[transition-state theory on r2SCAN+rVV10] bare Ru(0001), reaction C9H22NO3Si* → C9H21NO3Si + H* at a full inhibitor layer of (3-aminopropyl)triethoxysilane (bound by APTES → SiC9H22NO3* + ½ H2; 1.3 per nm²), 1.57 nm² cell (remark: this method missed its lab check on layers' densities and losses): Arrhenius Ea of the forward reaction at 250 °C = 0.40 eV, forward log10 A (A in s⁻¹, 250 °C) = 13.4, log10(kf/s⁻¹) at 250 °C = 9.6, log10(k_rev/s⁻¹) at 250 °C = 5.4, Arrhenius desorption energy E_des of the gaseous product, T = 250 °C = 3.60 eV, log10 of the pre-exponential factor for product desorption in s⁻¹ at 250 °C = 22.7